NaPd2H2 [R-3m] | r2SCAN meta-GGA | density of H s states at the Fermi level: 0.047 per eV per atom of any kind
LuRuCdH₆ [F4̄3m, No. 216] | r2SCAN meta-GGA | density of H s states at the Fermi level: 0.077 per eV per atom of any kind
Mg₂IrH₆ [Fm3̄m, No. 225] | r2SCAN meta-GGA | density of H s states at the Fermi level: 0.094 per eV per atom of any kind
LaRuCdH₆ [F4̄3m, No. 216] | r2SCAN meta-GGA | density of H s states at the Fermi level: 0.071 per eV per atom of any kind